| formula | symmetry | case | method | remark | result |
|---|---|---|---|---|---|
| trigonal CaSnTeO6 | P312, No. 149 | - | rMS-RPBEl | - | hole effective mass (harmonic mean over directions) 3.800 m_0 |
| Ga2SnI6 | R3 | sheet, 4 layers | rVV10 | doubtful | average electron effective mass 0.30 m_0 |
| monoclinic Hf2ZrSnS8 (hafnium zirconium tin sulfide) | Pm, No. 6 | 2D form, 2 ML | vdW-DF-C09 | - | valence band maximum below the vacuum level 6.6 eV |
| hexagonal SrNiO3 (strontium nickelate) | P6_3mc, No. 186 | - | PBEsol | - | bulk modulus 83 GPa |